Simulation summary

r²SCAN predicts that CsCaCl3F18 (P3) has an enthalpy of formation of -1.29 eV/atom.

r²SCAN gives WN2 (P-6m2) a shear elastic modulus of 240 GPa and an elastic modulus (E) of 592 GPa.

LDA against the same mixture relaxed again gives orthorhombic Co2Si (compare: mixture) an E(compound) − E(competing-phase mixture) in DFT-LDA of -123 meV per atom.

r²SCAN predicts that MgBe12C5N2 (R-3m) has a volumetric mass density of 2.63 g cm⁻³, an energy relative to the most stable decomposition products of 8 meV per atom and an E_coh per atom of 5.26 eV/atom.

r²SCAN predicts that Cr6C (C2/m) has a V/N of 11.8 Å^3/atom.

r2SCAN+U predicts that MnZrF8 (C2) has a K0 of 31 GPa.

r²SCAN gives Mn2Ni5Ga (I4/mmm) a highest magnetic moment on any atom of 3.55 μB, a volume magnetization μ0M of 0.00 T, an abs((N_↑ − N_↓)/(N_↑ + N_↓)) at EF of 0.00 % and a magnetic energy difference ΔE = E_other − EFM (lowest-energy other order) of -125 meV per magnetic atom.

r2SCAN+U+rVV10 gives MnSnVO6 (P21/c) an enthalpy of formation of -2.08 eV/atom.

PET-MAD, harmonic, on a structure that the potential relaxed and DFT didn't gives Ag3PdGaO4 (P2/m) a lowest Γ-point optical phonon frequency from a machine-learned potential (negative if imaginary) of 13 cm-1, a MLIP highest zone-center phonon frequency without the non-analytical correction of 645 cm-1, a lowest phonon frequency at cell-doubling wavevectors from a machine-learning potential (negative if imaginary) of -3 cm-1 and a highest phonon wavenumber calculated with a machine-learning force field of 646 cm-1.

r²SCAN predicts that the (001) surface of Ba6Ni3O11 (Immm) has a surface formation energy of 0.34 J/m2.

r²SCAN gives Zn4Ge4SbAs7 (F-43m) a K0 of 62 GPa.

r²SCAN predicts that Zn4O2NF (P21/m) has a shear elastic modulus of 28 GPa and an elastic modulus (E) of 78 GPa.

r²SCAN gives GaMoO4 (C2/m) a V/N of 10.4 Å^3/atom.

r2SCAN+rVV10 gives the (10-17) surface of La2Th3 (R-3m) a work function φ of 3.29 eV.

r2SCAN+rVV10 predicts that Bi2FeTe5 (C2/m) has an enthalpy of formation of -0.12 eV/atom.

HSE gives AcAs (P63/mmc) a calculated Eg (direct) of 0.58 eV.

r²SCAN predicts that YRhTiO5 (C2/c) has a magnetic moment of 0.00 μB per atom.

r²SCAN predicts that TaWMn4AlSn (R3m) has an enthalpy of formation of -0.04 eV/atom.

HSE06 with spin-orbit coupling gives LiAlSi2 (Imm2) a difference between the direct and fundamental band gaps (HSE06+SOC) of 0.41 eV and a SOC-induced band gap narrowing (HSE06) of 0.00 eV.

r²SCAN predicts that Cu3Zn3In (R-3m) has a volumetric mass density of 7.99 g cm⁻³, an energy relative to the most stable decomposition products of 123 meV per atom, an E_coh per atom of 2.63 eV/atom and a density of states at the Fermi level of 0.27 per eV per atom.

r2SCAN+rVV10 gives Cu2Mo2S5 (P-3) a V/N of 18.4 Å^3/atom.

r²SCAN gives Ag7Mg7Fe3AlO3F27 (P3) a K0 of 95 GPa.

diffusion Monte Carlo on cohesion (with LDA's fixed nodes) predicts that Li2BeF4 (Fd-3m) has a cohesive energy E_coh from diffusion quantum Monte Carlo of 4.78 eV/atom.

HSE predicts that wurtzite MnO (P63mc) has a magnetic moment of 0.00 μB per atom.

r²SCAN predicts that GeNb2O5 (P-1) has a volumetric mass density of 4.64 g cm⁻³, an energy relative to the most stable decomposition products of 48 meV per atom and an E_coh per atom of 6.35 eV/atom.

r2SCAN+U predicts that AgV2O5 (P-1) (remark: the magnetic order is undecided) has a highest magnetic moment on any atom of 0.68 μB, a volume magnetization μ0M of 0.12 T and a magnetic energy difference ΔE = E_other − EFM (lowest-energy other order) of 0.0 meV per magnetic atom.

r²SCAN predicts that BaAu2O2 (101) (I41/amd) has a surface formation energy of 0.77 J/m2.

r²SCAN gives TcMn2Os (P4/mmm) an enthalpy of formation of -0.04 eV/atom.

r²SCAN gives Mn4Ga (R-3m) a volumetric mass density of 6.60 g cm⁻³, an E_coh per atom of 3.28 eV/atom and a density of states at the Fermi level of 0.676 per eV per atom.

r²SCAN gives HfTiCrMn3 (R-3m) a volumetric mass density of 8.32 g cm⁻³, an energy relative to the most stable decomposition products of 12 meV per atom, an E_coh per atom of 4.16 eV/atom and a density of states at the Fermi level of 0.48 per eV per atom.

r²SCAN predicts that NiPd2O3 (Pm) has a volumetric mass density of 7.74 g cm⁻³, an energy relative to the most stable decomposition products of 94 meV per atom, an E_coh per atom of 4.26 eV/atom and a density of states at the Fermi level of 0.32 per eV per atom.

r²SCAN gives Hf3Ta2InGaSi (001) (P21/m) a work function φ of 4.80 eV.